DFT results

rutile TiO2 with 2 Sr for Ti and 2 O vacancies in 8 formula units, lowest arrangement found, stress-free, space group P1, the ideal rutile cell's axes a ≤ b by PBEsol on r²SCAN+rVV10 geometries (remark: not checked against measurements; the rutile cell is probably only metastable; the rutile cell is partly reconstructed; functionals give different forms of the rutile cell) => mean Born effective charge of O along a -2.26 e, mean Born effective charge of O along b -2.51 e, mean Born effective charge of O along c -2.61 e
non-crystalline In–Ga–Zn oxide with [In]:[Ga]:[Zn] = 2:1:3, O atom (bonded to 1 In and 2 Zn; 3.39 Å from the defect) at an O vacancy (charge 0; the missing O was bonded to 1 In, 2 Ga and 1 Zn; nearest metals Ga at 1.5 Å, In at 1.9 Å, Zn at 2.0 Å, Ga at 2.4 Å and In at 3.2 Å) by HSE06 on r²SCAN geometries (remark: such values missed their lab check; a learned potential made the glass) => quadrupole coupling C_Q of ¹⁷O 5.51 MHz
polar o-phase (Pca21) Hf0.5Zr0.5O2 (111) film with 5 layers of metal ions and vacuum on both sides, polarization along the c axis, alternating Hf/Zr layers, coverage of 1 HF per 45 Å² on each surface by r²SCAN+rVV10 (remark: not checked against measurements) => energy of the crystal that it was cut from relative to the bulk monoclinic (P21/c) phase 38.7 meV per cation
substitutional fluorine impurity (F_O) in an amorphous oxide of In and Ga in the atomic ratio 2:1, where the removed O had bonds to Ga (1.85 and 2.23 Å) and In (2.17 and 2.18 Å) by DD-PBE0 (remark: a learned potential made the glass; not checked against measurements; one site in one model) => reaction energy of filling the O vacancy (negative if favourable) (from ½F2, charge 0 when empty and +1 when filled, Fermi level at the conduction band minimum) -4.16 eV, reaction energy of filling the O vacancy (negative if favourable) (from ½F2, charge +2 when empty and +1 when filled, Fermi level at the conduction band minimum) -4.16 eV
α-quartz SiO2 (P3221), Be-on-Si substitution by DD-RSH-CAM (remark: this charge state isn't settled) => distance from the Be atom to its nearest neighbour, O (charge 0) 1.49 Å, displacement of the Be atom from the lattice site (charge 0) 0.14 Å, distance from the Be atom to its nearest neighbour, O (charge -1) 1.53 Å, displacement of the Be atom from the lattice site (charge -1) 0.31 Å, distance from the Be atom to its nearest neighbour, O (charge -2) 1.59 Å, displacement of the Be atom from the lattice site (charge -2) 0.07 Å
TiN(111) covered by 2/3 ML O + 1/3 ML OH, both on the N sites that continue the bulk lattice, Cl atom (bonded to Hf; accepting an H bond from O; one of 4 alike) of intact adsorbed HfCl4, 1.08 nm⁻² coverage by PBEsol ΔSCF on r²SCAN+rVV10 geometries (remark: its lab check passed, but had no case like this; an idealized termination) => core-level Cl 2p3/2 binding energy (from the Fermi level, calibrated to one measured line) 198.69 eV
Si(100)-(2×1) with one OH and one H on each dimer (OH all on the same side of the row) and adsorbed SOCl2, adsorbed without dissociation, 0.85/nm² by RPBE-D3//r²SCAN+rVV10 (remark: not checked against measurements; at best metastable, as a reacted form is lower in r2SCAN+rVV10) => adsorption energy (negative if bound) -0.42 eV
B3 AlP, Ru-on-Al substitution by DD-RSH-CAM (remark: less sure for a partly filled d or f shell) => transition level above valence band (+1/0) 1.19 eV, transition level below conduction band (+1/0) 1.30 eV, transition level above valence band (0/-1) 1.86 eV, transition level below conduction band (0/-1) 0.63 eV
an O vacancy near the interface of SiO2 on Si0.5Ge0.5(001) strained to Si, 0.9 Å into the Si0.5Ge0.5 from interface 1, total charge 0, reaction: Si-Si + H2 → Si-H + H-Si by HSE06 + transition-state theory with a kT/h prefactor (remark: one path at one site in one model; the reactants have a lower arrangement; not checked against measurements) => log10 of the zero-point-corrected forward rate per second (at 125 °C) -5.2, log10 of the zero-point-corrected forward rate per second (at 400 °C) 2.4
interface-adjacent H interstitial at the coherent Al0.25Ga0.75N/GaN(0001) heterointerface, 2.5 Å into the Al0.25Ga0.75N from interface 1, the Ga face, (0001), of GaN against Al0.25Ga0.75N, bonded to 1 Ga + 1 N at charge +1, bonded to 1 Al + 2 Ga at charge -1 by HSE06 (remark: one site in one model; shallow levels aren't counted; its depth differs with its charge) => stable charge with the Fermi level at the VBM of GaN 1 e, stable charge with the Fermi level at the CBM of GaN -1 e
Cu–Ru pair (neutral atoms, isolated), lowest-energy electronic solution found by scalar-relativistic r²SCAN => highest occupied orbital energy (0.3 Å apart) -4.32 eV, highest occupied orbital energy (0.35 Å apart) -4.77 eV, highest occupied orbital energy (0.4 Å apart) -5.12 eV, highest occupied orbital energy (0.45 Å apart) -5.02 eV, highest occupied orbital energy (0.5 Å apart) -4.54 eV, highest occupied orbital energy (0.6 Å apart) -3.91 eV
an isolated pair of neutral Kr and Pd atoms, lowest electronic state found, spin-unrestricted by scalar-relativistic r²SCAN => expectation value of S² (0.7 Å apart) 0.17, expectation value of S² (0.8 Å apart) 0.00, expectation value of S² (0.9 Å apart) 0.00, expectation value of S² (1 Å apart) 0.00, expectation value of S² (1.1 Å apart) 0.00, expectation value of S² (1.2 Å apart) 0.00
free-standing wurtzite (P6_3mc) AlN(0001) slab with 6 cation layers, 2×2 slab, positive and negative faces covered with OH⁻ and H⁺, respectively, at 3 per 33 Å² each by PBEsol on r²SCAN+rVV10 geometries (remark: not checked against measurements; sensitive to the arrangement of H) => vacuum level at the polarization's positive face minus that at its negative face 1.56 eV
low-density amorphous structure of InGaZnO4 at 4.75 grams per cubic centimetre, In atom (neighbours O at 2.06, 2.11, 2.17, 2.19 and 2.25 Å; nearest metal Zn at 2.99 Å; 4.74 Å from the defect) at an O vacancy (charge +1; the missing O was bonded to 2 In and 1 Ga; nearest metals Ga at 1.8 Å, In at 2.3 Å, In at 2.6 Å, Zn at 2.7 Å and Ga at 3.1 Å) by r²SCAN (remark: not checked against measurements; a learned potential made the glass; this method's Ga and In couplings were 30 to 70% too small in two measured radicals; the isotropic part lacks core polarization; this form is never the stable one in HSE06) => isotropic ¹¹⁵In hyperfine coupling 76.6 MHz, principal ¹¹⁵In hyperfine value (smallest in size) 74.6 MHz, principal ¹¹⁵In hyperfine value (middle in size) 74.8 MHz, principal ¹¹⁵In hyperfine value (largest in size) 80.2 MHz
Sr-Si co-doped wurtzite AlN with 4.17% Sr and 4.17% Si on the cation sites, zero stress, single Al44Sr2Si2N48 SQS, monodomain state by LDA (remark: the same calculation in r2SCAN+rVV10 missed its lab check) => piezoelectric constant d33 6.3 pm/V, piezoelectric constant d31 -2.6 pm/V, piezoelectric constant d15 -4.0 pm/V, piezoelectric constant d33,f of a clamped film (along c) 4.65 pm/V
reaction CH2CHCCH* + O* → CHCHCCH* + OH* on the Mo(110) surface by RPBE//rev-vdW-DF2 => activation barrier from the separately adsorbed reactants 1.48 eV